First-principles data

According to r²SCAN, CoPt5 [P4/mmm] has a plasma frequency of 6.82 eV, a Fermi velocity vF (rms) of 4.95 ×10⁵ m/s, an electrical resistivity times electron MFP of 6.35 ×10⁻¹⁶ Ω m², a minimum plasma energy ħω_p of 5.23 eV, a Drude plasma energy (maximum over directions) of 7.48 eV and a best-axis ρλ of 5.34 ×10⁻¹⁶ Ω m². At the r²SCAN level, Rh3Pd2B2 [C2/m] shows a plasma frequency of 3.86 eV, a Fermi velocity vF (rms) of 2.99 ×10⁵ m/s, an electrical resistivity times electron MFP of 11.5 ×10⁻¹⁶ Ω m², a minimum plasma energy ħω_p of 3.10 eV, a Drude plasma energy (maximum over directions) of 4.66 eV and a best-axis ρλ of 8.28 ×10⁻¹⁶ Ω m².